technetium tribromide (#59) was studied in r²SCAN+rVV10, where its elastic constant C11 equals 79.1 GPa, its elastic constant C12 equals 7.4 GPa, its elastic constant C13 equals 7.3 GPa, its elastic constant C22 equals 27.0 GPa, its elastic constant C23 equals 7.4 GPa and its elastic constant C33 equals 26.7 GPa. CaI3Li (#11) was studied in r²SCAN+rVV10, where its elastic constant C46 equals 1.2 GPa. Within r²SCAN+U, Ce2O4SiTe (#57) is found to have an elastic constant C11 of 212 GPa, an elastic constant C12 of 88.7 GPa, an elastic constant C13 of 66.1 GPa, an elastic constant C22 of 160 GPa, an elastic constant C23 of 70.8 GPa and an elastic constant C33 of 176 GPa. Within r²SCAN+rVV10, AgBa2P2 (#12) is found to have an elastic constant C46 of 1.7 GPa. bismuth disulfide (#12) was studied in r²SCAN+rVV10, where its elastic constant C11 equals 109 GPa, its elastic constant C12 equals 37.6 GPa, its elastic constant C13 equals 20.5 GPa, its elastic constant C22 equals 86.0 GPa, its elastic constant C23 equals 14.7 GPa and its elastic constant C33 equals 42.1 GPa. Within r²SCAN, Cu3GeO10P2 (#11) is found to have an elastic constant C11 of 139 GPa, an elastic constant C12 of 86.6 GPa, an elastic constant C13 of 73.7 GPa, an elastic constant C22 of 194 GPa, an elastic constant C23 of 62.4 GPa and an elastic constant C33 of 177 GPa. Within r²SCAN, AgGa (#62) is found to have an elastic constant C44 of 43.1 GPa, an elastic constant C55 of 11.1 GPa and an elastic constant C66 of 35.3 GPa. potassium tetraamidozincate (#2) was studied in r²SCAN, where its elastic constant C44 equals 6.6 GPa, its elastic constant C55 equals 7.6 GPa, its elastic constant C66 equals 10.5 GPa, its elastic constant C14 equals -1.3 GPa, its elastic constant C15 equals -1.5 GPa and its elastic constant C16 equals 5.2 GPa. RbLiSO4 (P21/c) was studied in r²SCAN, where its elastic constant C46 equals 0.2 GPa. Ba2PdH2S10O34 (P-1) was studied in r²SCAN, where its elastic constant C11 equals 44.5 GPa, its elastic constant C12 equals 23.8 GPa, its elastic constant C13 equals 15.8 GPa, its elastic constant C22 equals 53.7 GPa, its elastic constant C23 equals 23.4 GPa and its elastic constant C33 equals 47.3 GPa. Within r²SCAN, MnRu2V (#225) is found to have an elastic constant C11 of 344 GPa, an elastic constant C12 of 186 GPa and an elastic constant C44 of 139 GPa. AsN2U2 (#164) was studied in r²SCAN, where its elastic constant C11 equals 231 GPa, its elastic constant C12 equals 90.9 GPa, its elastic constant C13 equals 81.2 GPa, its elastic constant C33 equals 224 GPa, its elastic constant C44 equals 90.7 GPa and its elastic constant C14 equals -5.8 GPa. Within r²SCAN+rVV10, AlMn3Te6 (#6) is found to have an elastic constant C44 of 7.8 GPa, an elastic constant C55 of 4.5 GPa, an elastic constant C66 of 18.4 GPa, an elastic constant C15 of -0.9 GPa, an elastic constant C25 of -1.1 GPa and an elastic constant C35 of -3.5 GPa. Within r²SCAN, Ag4Ca5Pd (#123) is found to have an elastic constant C11 of 68.6 GPa, an elastic constant C12 of 30.1 GPa, an elastic constant C13 of 34.0 GPa, an elastic constant C33 of 61.5 GPa, an elastic constant C44 of 21.1 GPa and an elastic constant C66 of 20.5 GPa. Within r²SCAN+U, FeO6Sc2Ti (#1) is found to have an elastic constant C24 of 1.2 GPa, an elastic constant C25 of 2.4 GPa, an elastic constant C26 of -5.2 GPa, an elastic constant C34 of -2.5 GPa, an elastic constant C35 of 6.9 GPa and an elastic constant C36 of -2.0 GPa. Within r²SCAN, HgHo (#221) is found to have an elastic constant C11 of 104 GPa, an elastic constant C12 of 63.9 GPa and an elastic constant C44 of 40.8 GPa. La2MgNi3Ge4 (P-4m2) was studied in r²SCAN, where its elastic constant C11 equals 180 GPa, its elastic constant C12 equals 50.8 GPa, its elastic constant C13 equals 76.8 GPa, its elastic constant C33 equals 154 GPa, its elastic constant C44 equals 70.5 GPa and its elastic constant C66 equals 47.8 GPa. AlCaPd (#57) was studied in r²SCAN, where its elastic constant C11 equals 96.4 GPa, its elastic constant C12 equals 55.1 GPa, its elastic constant C13 equals 28.1 GPa, its elastic constant C22 equals 112 GPa, its elastic constant C23 equals 61.9 GPa and its elastic constant C33 equals 125 GPa. FeGaMnTi (#216) was studied in r²SCAN, where its elastic constant C11 equals 152 GPa, its elastic constant C12 equals 92.0 GPa and its elastic constant C44 equals 97.2 GPa. TiOS (P21/m) was studied in r²SCAN+rVV10 (remark: elastically unstable), where its elastic constant C44 equals -2.6 GPa, its elastic constant C55 equals 1.8 GPa, its elastic constant C66 equals 78.9 GPa, its elastic constant C15 equals 1.7 GPa, its elastic constant C25 equals -0.1 GPa and its elastic constant C35 equals -0.2 GPa. Within r²SCAN, BaO6Se2Zn (#14) is found to have an elastic constant C46 of -1.4 GPa. Ga4HgSb4Te (#160) was studied in r²SCAN+rVV10, where its elastic constant C11 equals 95.2 GPa, its elastic constant C12 equals 31.6 GPa, its elastic constant C13 equals 28.5 GPa, its elastic constant C33 equals 110 GPa, its elastic constant C44 equals 25.2 GPa and its elastic constant C14 equals -8.2 GPa. Within r²SCAN, Ag3Sr3Zn8 (#71) is found to have an elastic constant C11 of 90.9 GPa, an elastic constant C12 of 41.9 GPa, an elastic constant C13 of 42.8 GPa, an elastic constant C22 of 68.1 GPa, an elastic constant C23 of 45.3 GPa and an elastic constant C33 of 84.4 GPa. Within r²SCAN+rVV10, C5H16NO5P (#2) is found to have an elastic constant C45 of -1.0 GPa, an elastic constant C46 of 0.7 GPa and an elastic constant C56 of -0.8 GPa.